First-principles data

At the HSE06 on r²SCAN geometries level, an O atom (bonded to 1 Ga and 3 Zn; 2.97 Å from the defect) at an O vacancy holding one H (charge +1; as H on metal; the missing O was bonded to 1 Ga and 3 Zn; nearest metals Zn at 1.8 Å, Zn at 1.9 Å, Zn at 2.3 Å, Ga at 2.8 Å and Zn at 3.3 Å) in amorphous In-Ga-Zn oxide (In:Ga:Zn = 1:3:6) (remark: such values missed their lab check; a learned potential made the glass) shows an electric quadrupole coupling constant C_Q of the O-17 nucleus of 3.35 MHz.

According to HSE06, Zr on Si's site next to interstitial H in alpha-quartz SiO2 (P3221) (charge 0, spin 1/2, about C1 symmetry, nucleus: Zr with 4 O at 1.93 to 2.19 Å, part of the defect and with the most spin) (remark: hardly checked against measurements for such a metal; this charge is never the stable one; much of the isotropic part may be the PAW potential's error; the isotropic part is numerically unsure by about 3 MHz; the orbital term is left out, and may be large; the isotropic part lacks core polarization) has a ⁹¹Zr principal hyperfine coupling constant of smallest magnitude of -286 MHz, a ⁹¹Zr principal hyperfine coupling constant of intermediate magnitude of -310 MHz and a zirconium-91 principal hyperfine coupling (largest in magnitude) of -335 MHz.

According to ωB97M-V//ωB97X-D3(BJ), gaseous BH2(thf) (name: dihydrido(tetrahydrofuran)boron) (remark: not checked against measurements; the ion is at best metastable; a ground state's spin is unsure) has an electron affinity (adiabatic, anion in loosely held pieces) of -0.47 eV.

According to r²SCAN on r²SCAN+rVV10 geometries, a C atom (bonded to 2 H, C and Ga, and to Mo of the surface; one of 2 alike) of intact adsorbed GaEt3 on adsorbate-free Mo (110) facet (0.89 nm⁻² coverage) (remark: at best metastable, as a reacted form is lower) has an atoms-in-molecules (AIM) charge on C in the ground state of -0.41 e, a net Bader charge of the core-ionized carbon atom, core-hole charge included of -1.18 e and a Bader electrons gained by the adsorbate upon core-hole creation (overestimates the charge transfer) of 0.60.